DFT results

Al13Os4 (space group C2/m, monoclinic) (r2SCAN-relaxed structure, b < c < a) was studied in DFT-r2SCAN, where its constant-mean-free-path ρλ (harmonic mean over the three principal axes) equals 24.9 ×10⁻¹⁶ Ω m².
An In atom (neighbours O at 2.09, 2.12, 2.21, 2.22, 2.24 and 2.25 Å; nearest metal Zn at 2.97 Å; 6.19 Å from the defect) at an O vacancy (charge +1; the missing O was bonded to 2 Ga and 1 Zn; nearest metals Ga at 2.3 Å, Zn at 2.7 Å, Ga at 3.2 Å, Ga at 3.3 Å and Zn at 3.5 Å) in amorphous InGaZnO4 (a-InGaZnO4) was studied in HSE06 on r2SCAN geometries (remark: not checked against measurements; a learned potential made the glass; this method's Ga and In couplings were 30 to 70% too small in two measured radicals; the isotropic part lacks core polarization; this form is never the stable one in HSE06), where its A_iso(¹¹⁵In) equals 34.1 MHz, its principal ¹¹⁵In hyperfine coupling constant of least magnitude equals 33.3 MHz, its ¹¹⁵In hyperfine interaction along the principal axis of second-strongest coupling equals 33.4 MHz and its largest-magnitude principal value of the ¹¹⁵In hyperfine tensor equals 35.5 MHz.
aqueous [Cu(NO2)(H2O)3] (roughly tetrahedral, singlet, ligand bound by 1 N; ligand, in any protonation state: nitrite) was studied in ωB97M-V/SMD//B3LYP-D4 with no outer waters, where its E_HOMO equals -8.665 eV, its E(LUMO) (may correspond to a diffuse state) equals 0.618 eV, its implicit solvation energy equals -145.9 kJ/mol and its net dipole moment equals 13.25 D.
An unsupported nanowire of diameter 1.21 nm with its axis along [110], made of NTi (space group Fm-3m, cubic) (wire stoichiometry Ti18N18, 36 atoms in the 1D unit cell) was studied in DFT-r2SCAN (remark: not checked against measurements; magnetic here, unlike the bulk, perhaps spuriously), where its energy per atom relative to the bulk crystal at 0 K equals 0.532 eV/atom and its excess energy per unit nominal surface area at 0 K equals 2.70 J/m².
gaseous GaH(NMe3) (name: hydrido(trimethylamine)gallium) was studied in binary-encounter-Bethe (BEB) theory on Hartree-Fock orbitals with an ωB97M-V threshold (remark: not checked against measurements), where its total electron impact ionisation cross-section at 50 eV equals 13.8 Å², its total electron impact ionisation cross-section at 70 eV equals 14.4 Å², its total electron impact ionisation cross-section at 100 eV equals 13.9 Å², its total electron impact ionisation cross-section at 200 eV equals 11.1 Å², its total electron impact ionisation cross-section at 500 eV equals 6.63 Å² and its total electron impact ionisation cross-section at 1000 eV equals 4.09 Å².
A S(N) center in β-N4Si3 (nitrogen site having 3 silicon neighbours, mean distance 1.73 Å, excess of spin-up over spin-down worth 0 μB at charge +1 and 1 μB at charge 0) was studied in DFT-r2SCAN (remark: one charge is never the lowest (negative U); such energies were too low in their lab check), where its E_abs for electron photoemission to the conduction band from q = 0 (vertical) equals 4.17 eV and its E_em for hole capture at q = 0 (vertical, if radiative) equals 0.82 eV.
Within PBEsol ΔSCF on r2SCAN geometries, the (N(Si) + Sb(Si)) complex in c-Si (charge 0, atom: Si with 1 N at 1.83 Å and 3 Si at 2.34 to 2.44 Å, 1.8 Å from the defect) (remark: such values missed their lab check; one k-point can split like atoms by about 0.3 eV; the frozen core may make Si's shifts 10 to 20% too large) is found to have an E_B(Si 2p) − E_B(Si 2p, perfect crystal) of 0.84 eV.
diffusion of the Si self-interstitial along the Σ5 (210)[001] symmetric tilt grain boundary in fluorite NiSi2 was studied in DFT-r2SCAN (remark: not checked against measurements), where its migration activation energy E_a,m parallel to [001] equals 0.56 eV and its migration activation energy E_a,m parallel to [1-20] equals 0.56 eV.